Simulation summary

| Formula | System | Method | Remark | non-dissociative adsorption energy (negative if bound) [eV] |
|---|---|---|---|---|
| a-SiO2 (4.1 OH/nm²) | RuO4 adsorbed on a full inhibitor layer of acetic acid (bound by AcOH + OH* → C2H3O2* + H2O; 3.4 per nm²), less one molecule per cell,, 1.45 nm² cell | rev-vdW-DF2//r²SCAN+rVV10 | not checked against measurements; one patch of a glass that a learned potential made; the slab has a lower form | -0.37 |